Calculated properties

Crystal, Space group, System, Functional, Energy of hydrolysis to HI [eV per H₂O]
TaI4Br, C2/m, anion: I, optB86b-vdW, 0.17
monoclinic CuNbI6, #10, anion: I, r2SCAN+rVV10, 0.22
monoclinic AgBI4, #9, anion: I, r2SCAN+rVV10, -0.91